First-principles data

Task: estimate the PBEsol result for a-Ta72Al18C10 (quenched from the melt) (remark: a learned potential made the glass).
Answer: shortest C–C distance 2.93 Å, shortest C–Al nearest-neighbor distance 2.01 Å, shortest C–Ta nearest-neighbor distance 2.06 Å, shortest Al–Al distance 2.48 Å, shortest Al–Ta nearest-neighbor distance 2.53 Å and shortest Ta–Ta distance 2.50 Å